First-principles data

gaseous AlMe3(NHMe2), name: (dimethylamine)trimethylaluminium
functional: binary-encounter-Bethe (BEB) theory on Hartree-Fock orbitals with an ωB97M-V threshold
remark: not checked against measurements
total electron-impact ionization cross section at 70 eV: 20.5 Å²
total electron-impact ionization cross section at 100 eV: 19.8 Å²
total electron-impact ionization cross section at 200 eV: 15.4 Å²
total electron-impact ionization cross section at 500 eV: 8.89 Å²
total electron-impact ionization cross section at 1000 eV: 5.35 Å²

gaseous ZnEt(OtBu), name: (tert-butoxo)(ethyl)zinc
functional: binary-encounter-Bethe (BEB) theory on Hartree-Fock orbitals with an ωB97M-V threshold
remark: not checked against measurements
total electron-impact ionization cross section at 70 eV: 20.0 Å²
total electron-impact ionization cross section at 100 eV: 19.8 Å²
total electron-impact ionization cross section at 200 eV: 16.3 Å²
total electron-impact ionization cross section at 500 eV: 9.95 Å²
total electron-impact ionization cross section at 1000 eV: 6.18 Å²

gaseous SbH2(SMe), name: dihydrido(methanethiolato)antimony
functional: binary-encounter-Bethe (BEB) theory on Hartree-Fock orbitals with an ωB97M-V threshold
remark: not checked against measurements
total electron-impact ionization cross section at 70 eV: 12.2 Å²
total electron-impact ionization cross section at 100 eV: 11.3 Å²
total electron-impact ionization cross section at 200 eV: 8.38 Å²
total electron-impact ionization cross section at 500 eV: 4.66 Å²
total electron-impact ionization cross section at 1000 eV: 2.76 Å²

gaseous RhMeF, name: fluoro(methyl)rhodium
functional: binary-encounter-Bethe (BEB) theory on Hartree-Fock orbitals with an ωB97M-V threshold
remark: not checked against measurements; Hartree-Fock's electronic state may differ from DFT's
total electron-impact ionization cross section at 70 eV: 9.04 Å²
total electron-impact ionization cross section at 100 eV: 9.15 Å²
total electron-impact ionization cross section at 200 eV: 7.78 Å²
total electron-impact ionization cross section at 500 eV: 4.85 Å²
total electron-impact ionization cross section at 1000 eV: 3.02 Å²

gaseous GeMeBr, name: bromo(methyl)germanium
functional: binary-encounter-Bethe (BEB) theory on Hartree-Fock orbitals with an ωB97M-V threshold
remark: not checked against measurements
total electron-impact ionization cross section at 70 eV: 10.8 Å²
total electron-impact ionization cross section at 100 eV: 10.0 Å²
total electron-impact ionization cross section at 200 eV: 7.45 Å²
total electron-impact ionization cross section at 500 eV: 4.15 Å²
total electron-impact ionization cross section at 1000 eV: 2.47 Å²

gaseous RuCpH(CO)2, name: dicarbonyl(cyclopentadienyl)hydridoruthenium
functional: binary-encounter-Bethe (BEB) theory on Hartree-Fock orbitals with an ωB97M-V threshold
remark: not checked against measurements; Hartree-Fock's electronic state may differ from DFT's
total electron-impact ionization cross section at 70 eV: 20.2 Å²
total electron-impact ionization cross section at 100 eV: 20.2 Å²
total electron-impact ionization cross section at 200 eV: 16.6 Å²
total electron-impact ionization cross section at 500 eV: 10.1 Å²
total electron-impact ionization cross section at 1000 eV: 6.19 Å²

gaseous Au(OH), name: hydroxogold
functional: binary-encounter-Bethe (BEB) theory on Hartree-Fock orbitals with an ωB97M-V threshold
remark: not checked against measurements; Hartree-Fock's electronic state may differ from DFT's
total electron-impact ionization cross section at 70 eV: 7.88 Å²
total electron-impact ionization cross section at 100 eV: 7.90 Å²
total electron-impact ionization cross section at 200 eV: 6.65 Å²
total electron-impact ionization cross section at 500 eV: 4.12 Å²
total electron-impact ionization cross section at 1000 eV: 2.55 Å²

gaseous SiF(OH)2, name: fluorodihydroxosilicon
functional: binary-encounter-Bethe (BEB) theory on Hartree-Fock orbitals with an ωB97M-V threshold
remark: not checked against measurements
total electron-impact ionization cross section at 70 eV: 6.54 Å²
total electron-impact ionization cross section at 100 eV: 6.76 Å²
total electron-impact ionization cross section at 200 eV: 5.87 Å²
total electron-impact ionization cross section at 500 eV: 3.71 Å²
total electron-impact ionization cross section at 1000 eV: 2.32 Å²

gaseous FeF(CO)3, name: tricarbonylfluoroiron
functional: binary-encounter-Bethe (BEB) theory on Hartree-Fock orbitals with an ωB97M-V threshold
remark: not checked against measurements; Hartree-Fock's electronic state may differ from DFT's; a ground state's spin is unsure
total electron-impact ionization cross section at 70 eV: 10.3 Å²
total electron-impact ionization cross section at 100 eV: 10.9 Å²
total electron-impact ionization cross section at 200 eV: 9.92 Å²
total electron-impact ionization cross section at 500 eV: 6.54 Å²
total electron-impact ionization cross section at 1000 eV: 4.17 Å²

gaseous NiF, name: nickel monofluoride
functional: binary-encounter-Bethe (BEB) theory on Hartree-Fock orbitals with an ωB97M-V threshold
remark: not checked against measurements; Hartree-Fock's electronic state may differ from DFT's
total electron-impact ionization cross section at 70 eV: 3.94 Å²
total electron-impact ionization cross section at 100 eV: 4.09 Å²
total electron-impact ionization cross section at 200 eV: 3.75 Å²
total electron-impact ionization cross section at 500 eV: 2.59 Å²
total electron-impact ionization cross section at 1000 eV: 1.71 Å²

gaseous SiI2, name: diiodosilylene
functional: binary-encounter-Bethe (BEB) theory on Hartree-Fock orbitals with an ωB97M-V threshold
remark: not checked against measurements
total electron-impact ionization cross section at 70 eV: 13.7 Å²
total electron-impact ionization cross section at 100 eV: 12.4 Å²
total electron-impact ionization cross section at 200 eV: 8.86 Å²
total electron-impact ionization cross section at 500 eV: 4.79 Å²
total electron-impact ionization cross section at 1000 eV: 2.81 Å²

gaseous ZnMe(SiMe3), name: methyl(trimethylsilyl)zinc
functional: binary-encounter-Bethe (BEB) theory on Hartree-Fock orbitals with an ωB97M-V threshold
remark: not checked against measurements
total electron-impact ionization cross section at 70 eV: 18.4 Å²
total electron-impact ionization cross section at 100 eV: 17.7 Å²
total electron-impact ionization cross section at 200 eV: 14.0 Å²
total electron-impact ionization cross section at 500 eV: 8.35 Å²
total electron-impact ionization cross section at 1000 eV: 5.14 Å²

gaseous WHCl2, name: dichlorohydridotungsten
functional: binary-encounter-Bethe (BEB) theory on Hartree-Fock orbitals with an ωB97M-V threshold
remark: not checked against measurements; Hartree-Fock's electronic state may differ from DFT's
total electron-impact ionization cross section at 70 eV: 11.2 Å²
total electron-impact ionization cross section at 100 eV: 10.8 Å²
total electron-impact ionization cross section at 200 eV: 8.45 Å²
total electron-impact ionization cross section at 500 eV: 4.90 Å²
total electron-impact ionization cross section at 1000 eV: 2.95 Å²

gaseous Ir(O)H2, name: dihydridooxoiridium
functional: binary-encounter-Bethe (BEB) theory on Hartree-Fock orbitals with an ωB97M-V threshold
remark: not checked against measurements; Hartree-Fock's electronic state may differ from DFT's
total electron-impact ionization cross section at 70 eV: 7.30 Å²
total electron-impact ionization cross section at 100 eV: 7.28 Å²
total electron-impact ionization cross section at 200 eV: 6.06 Å²
total electron-impact ionization cross section at 500 eV: 3.71 Å²
total electron-impact ionization cross section at 1000 eV: 2.29 Å²

gaseous IrH2F, name: fluorodihydridoiridium
functional: binary-encounter-Bethe (BEB) theory on Hartree-Fock orbitals with an ωB97M-V threshold
remark: not checked against measurements; Hartree-Fock's electronic state may differ from DFT's
total electron-impact ionization cross section at 70 eV: 7.50 Å²
total electron-impact ionization cross section at 100 eV: 7.52 Å²
total electron-impact ionization cross section at 200 eV: 6.31 Å²
total electron-impact ionization cross section at 500 eV: 3.90 Å²
total electron-impact ionization cross section at 1000 eV: 2.42 Å²

gaseous CdF, name: cadmium monofluoride
functional: binary-encounter-Bethe (BEB) theory on Hartree-Fock orbitals with an ωB97M-V threshold
remark: not checked against measurements
total electron-impact ionization cross section at 70 eV: 4.99 Å²
total electron-impact ionization cross section at 100 eV: 5.16 Å²
total electron-impact ionization cross section at 200 eV: 4.61 Å²
total electron-impact ionization cross section at 500 eV: 3.04 Å²
total electron-impact ionization cross section at 1000 eV: 1.94 Å²

gaseous Ti(NMe2)(OH)3, name: (dimethylamido)trihydroxotitanium
functional: binary-encounter-Bethe (BEB) theory on Hartree-Fock orbitals with an ωB97M-V threshold
remark: not checked against measurements; Hartree-Fock's electronic state may differ from DFT's
total electron-impact ionization cross section at 70 eV: 15.7 Å²
total electron-impact ionization cross section at 100 eV: 15.9 Å²
total electron-impact ionization cross section at 200 eV: 13.3 Å²
total electron-impact ionization cross section at 500 eV: 8.12 Å²
total electron-impact ionization cross section at 1000 eV: 5.01 Å²

gaseous AlMe3(C2H4), name: (ethylene)trimethylaluminium
functional: binary-encounter-Bethe (BEB) theory on Hartree-Fock orbitals with an ωB97M-V threshold
remark: not checked against measurements
total electron-impact ionization cross section at 70 eV: 17.7 Å²
total electron-impact ionization cross section at 100 eV: 17.0 Å²
total electron-impact ionization cross section at 200 eV: 13.1 Å²
total electron-impact ionization cross section at 500 eV: 7.52 Å²
total electron-impact ionization cross section at 1000 eV: 4.52 Å²

gaseous ZnH(NHtBu), name: (tert-butylamido)hydridozinc
functional: binary-encounter-Bethe (BEB) theory on Hartree-Fock orbitals with an ωB97M-V threshold
remark: not checked against measurements
total electron-impact ionization cross section at 70 eV: 16.1 Å²
total electron-impact ionization cross section at 100 eV: 15.8 Å²
total electron-impact ionization cross section at 200 eV: 12.9 Å²
total electron-impact ionization cross section at 500 eV: 7.88 Å²
total electron-impact ionization cross section at 1000 eV: 4.89 Å²

gaseous SiCl2(OMe), name: dichloro(methoxo)silicon
functional: binary-encounter-Bethe (BEB) theory on Hartree-Fock orbitals with an ωB97M-V threshold
remark: not checked against measurements
total electron-impact ionization cross section at 70 eV: 12.7 Å²
total electron-impact ionization cross section at 100 eV: 12.4 Å²
total electron-impact ionization cross section at 200 eV: 9.82 Å²
total electron-impact ionization cross section at 500 eV: 5.74 Å²
total electron-impact ionization cross section at 1000 eV: 3.47 Å²

gaseous ScI2(OH), name: hydroxodiiodoscandium
functional: binary-encounter-Bethe (BEB) theory on Hartree-Fock orbitals with an ωB97M-V threshold
remark: not checked against measurements; Hartree-Fock's electronic state may differ from DFT's
total electron-impact ionization cross section at 70 eV: 15.3 Å²
total electron-impact ionization cross section at 100 eV: 14.2 Å²
total electron-impact ionization cross section at 200 eV: 10.7 Å²
total electron-impact ionization cross section at 500 eV: 6.05 Å²
total electron-impact ionization cross section at 1000 eV: 3.62 Å²

gaseous C2F3I, name: trifluoroiodoethylene
functional: binary-encounter-Bethe (BEB) theory on Hartree-Fock orbitals with an ωB97M-V threshold
remark: not checked against measurements
total electron-impact ionization cross section at 70 eV: 9.94 Å²
total electron-impact ionization cross section at 100 eV: 10.0 Å²
total electron-impact ionization cross section at 200 eV: 8.44 Å²
total electron-impact ionization cross section at 500 eV: 5.24 Å²
total electron-impact ionization cross section at 1000 eV: 3.26 Å²

gaseous Rh(CO)2, name: dicarbonylrhodium
functional: binary-encounter-Bethe (BEB) theory on Hartree-Fock orbitals with an ωB97M-V threshold
remark: not checked against measurements; its ionization threshold is unsure; Hartree-Fock's electronic state may differ from DFT's
total electron-impact ionization cross section at 70 eV: 11.0 Å²
total electron-impact ionization cross section at 100 eV: 11.1 Å²
total electron-impact ionization cross section at 200 eV: 9.40 Å²
total electron-impact ionization cross section at 500 eV: 5.85 Å²
total electron-impact ionization cross section at 1000 eV: 3.63 Å²

gaseous TaO2, name: tantalum dioxide
functional: binary-encounter-Bethe (BEB) theory on Hartree-Fock orbitals with an ωB97M-V threshold
remark: not checked against measurements; Hartree-Fock's electronic state may differ from DFT's
total electron-impact ionization cross section at 70 eV: 7.20 Å²
total electron-impact ionization cross section at 100 eV: 7.20 Å²
total electron-impact ionization cross section at 200 eV: 6.01 Å²
total electron-impact ionization cross section at 500 eV: 3.70 Å²
total electron-impact ionization cross section at 1000 eV: 2.29 Å²